| Crystal | Symmetry | System | Method | Remark | Result |
|---|---|---|---|---|---|
| NiIr2 (001) | Pnma, no. 62 | 7.9 Å thick film | r2SCAN | - | mean distance to the nearest neighbour 2.521 Å; distance between the film's outermost nuclei 6.319 Å; shortest distance between two atoms 2.487 Å |
| AuHf4S8 (001) | F-43m, no. 216 | 15.6 Å thick film | PBEsol | - | mean distance to the nearest neighbour 2.440 Å; distance between the film's outermost nuclei 13.49 Å; shortest distance between two atoms 2.336 Å |
| InTeS2 | R-3m | (10-10) surface, 6.5 Å film | PBEsol | - | mean distance to the nearest neighbour 2.494 Å; distance between the film's outermost nuclei 6.248 Å; shortest distance between two atoms 2.331 Å |
| L21 InCu2Ho (110) | - | 4.6 Å thick film | PBEsol | - | mean distance to the nearest neighbour 2.687 Å; distance between the film's outermost nuclei 3.076 Å; shortest distance between two atoms 2.637 Å |
| trizinc diantimonide (100) | P-1, no. 2 | 12.7 Å thick film | PBEsol | - | mean distance to the nearest neighbour 2.581 Å; distance between the film's outermost nuclei 11.54 Å; shortest distance between two atoms 2.484 Å |
| Y2PtGa2 | - | (010) film, about 8 Å thick (on the ordered crystal's own axes), with Ge for the outermost Ga | PBEsol | - | mean distance to the nearest neighbour 2.679 Å; height between the outermost atoms 6.827 Å; distance from a replaced site to the nearest atom of the rest of the film 2.583 Å |
| Sn6S2SeTe3 (010) | C2/m, no. 12 | 19.3 Å thick film | r2SCAN | - | mean distance to the nearest neighbour 2.850 Å; distance between the film's outermost nuclei 17.73 Å; shortest distance between two atoms 2.692 Å |
| PdBaP (11-20) | P63/mmc, no. 194 | 8.3 Å thick film | r2SCAN | - | mean distance to the nearest neighbour 2.647 Å; distance between the film's outermost nuclei 6.531 Å; shortest distance between two atoms 2.333 Å |
| Pt3V2Se5Te5 | Cm, no. 8 | freestanding sheet, 1-layer | r2SCAN+D3(BJ) | - | mean distance to the nearest neighbour 2.523 Å; height between the outermost atoms 3.343 Å; lattice constant a 3.723 Å; lattice constant b 31.22 Å |
| CuCo4 (0001) | R-3m, no. 166 | 10.1 Å thick film | PBEsol | - | mean distance to the nearest neighbour 2.394 Å; distance between the film's outermost nuclei 8.023 Å; shortest distance between two atoms 2.378 Å |
| LiVSe2 | R3m | (11-20) surface, 13.4 Å film | HSE06 | - | mean distance to the nearest neighbour 2.444 Å; distance between the film's outermost nuclei 13.10 Å; shortest distance between two atoms 2.298 Å |
| Ga4Co5Cr (110) | P4/mmm, no. 123 | 4.0 Å thick film | PBEsol | - | mean distance to the nearest neighbour 2.392 Å; distance between the film's outermost nuclei 2.695 Å; shortest distance between two atoms 2.246 Å |
| BaCaO2 | Pnma | (010) surface, 3.7 Å film | HSE06 | - | mean distance to the nearest neighbour 2.307 Å; distance between the film's outermost nuclei 2.976 Å; shortest distance between two atoms 2.241 Å |
| FePt2Au | P4/mmm | (110) surface, 7.8 Å film | PBEsol | - | mean distance to the nearest neighbour 2.617 Å; distance between the film's outermost nuclei 6.163 Å; shortest distance between two atoms 2.521 Å |
| RhIr2Cr (100) | I4/mmm, no. 139 | 5.7 Å thick film | PBEsol | - | mean distance to the nearest neighbour 2.592 Å; distance between the film's outermost nuclei 3.667 Å; shortest distance between two atoms 2.568 Å |
| ordered CdS0.75Te0.25 (11-20) | R3m, no. 160 | 10.6 Å thick film | HSE06 | - | mean distance to the nearest neighbour 2.540 Å; distance between the film's outermost nuclei 9.787 Å; shortest distance between two atoms 2.458 Å |
| V3Se4 | C2/m | (010) surface, 8.3 Å film | PBEsol | not the ground state; doubtful | mean distance to the nearest neighbour 2.401 Å; distance between the film's outermost nuclei 7.577 Å; shortest distance between two atoms 2.340 Å |
| IrCuLaGe2 (100) | I-4m2, no. 119 | 4.2 Å thick film | r2SCAN | - | mean distance to the nearest neighbour 2.507 Å; distance between the film's outermost nuclei 3.388 Å; shortest distance between two atoms 2.426 Å |
| BiAu4Pd5 (110) | P4/mmm, no. 123 | 9.5 Å thick film | r2SCAN | - | mean distance to the nearest neighbour 2.754 Å; distance between the film's outermost nuclei 8.013 Å; shortest distance between two atoms 2.729 Å |
| BaSr4Ca8 | C2/m | (100) surface, 18.9 Å film | PBEsol | - | mean distance to the nearest neighbour 3.860 Å; distance between the film's outermost nuclei 18.17 Å; shortest distance between two atoms 3.703 Å |
| CrMo2 (0001) | P-3m1, no. 164 | 5.3 Å thick film | r2SCAN | - | mean distance to the nearest neighbour 2.416 Å; distance between the film's outermost nuclei 3.839 Å; shortest distance between two atoms 2.215 Å |
| AlGa5P4As2 (010) | Cm, no. 8 | 5.8 Å thick film | HSE06 | - | mean distance to the nearest neighbour 2.360 Å; distance between the film's outermost nuclei 4.454 Å; shortest distance between two atoms 2.325 Å |
| ordered AlP0.4As0.2Sb0.4 (100) | Imm2, no. 44 | 6.1 Å thick film | HSE06 | - | mean distance to the nearest neighbour 2.428 Å; distance between the film's outermost nuclei 4.793 Å; shortest distance between two atoms 2.323 Å |
| Al4CdAs4Se (11-20) | R3m, no. 160 | 4.0 Å thick film | HSE06 | - | mean distance to the nearest neighbour 2.397 Å; distance between the film's outermost nuclei 2.586 Å; shortest distance between two atoms 2.359 Å |
| In4Pt (101) | P4/nbm, no. 125 | 6.4 Å thick film | PBEsol | - | mean distance to the nearest neighbour 2.695 Å; distance between the film's outermost nuclei 5.038 Å; shortest distance between two atoms 2.656 Å |
| SnPbK2As2 (11-20) | P3m1, no. 156 | 4.2 Å thick film | HSE06 | - | mean distance to the nearest neighbour 2.818 Å; distance between the film's outermost nuclei 3.319 Å; shortest distance between two atoms 2.558 Å |
| ZrTi2Ru3 | P4/mmm | (110) surface, 6.6 Å film | r2SCAN | - | mean distance to the nearest neighbour 2.622 Å; distance between the film's outermost nuclei 4.794 Å; shortest distance between two atoms 2.560 Å |
| Al4NiPtRu2 (110) | P4mm, no. 99 | 4.3 Å thick film | r2SCAN | - | mean distance to the nearest neighbour 2.494 Å; distance between the film's outermost nuclei 2.190 Å; shortest distance between two atoms 2.438 Å |
| Mo8Nb2Hf (001) | C2/m, no. 12 | 13.7 Å thick film | r2SCAN | - | mean distance to the nearest neighbour 2.664 Å; distance between the film's outermost nuclei 12.78 Å; shortest distance between two atoms 2.483 Å |
| CeRh2B2C | I4/mmm | (100) surface, 5.7 Å film | r2SCAN | - | mean distance to the nearest neighbour 1.897 Å; distance between the film's outermost nuclei 3.795 Å; shortest distance between two atoms 1.461 Å |
| Cu2TlCsCl4 (100) | I222, no. 23 | 18.4 Å thick film | r2SCAN | - | mean distance to the nearest neighbour 2.416 Å; distance between the film's outermost nuclei 17.28 Å; shortest distance between two atoms 2.100 Å |
| Al2Ni (100) | I4/mmm, no. 139 | 8.0 Å thick film | r2SCAN | - | mean distance to the nearest neighbour 2.392 Å; distance between the film's outermost nuclei 6.538 Å; shortest distance between two atoms 2.308 Å |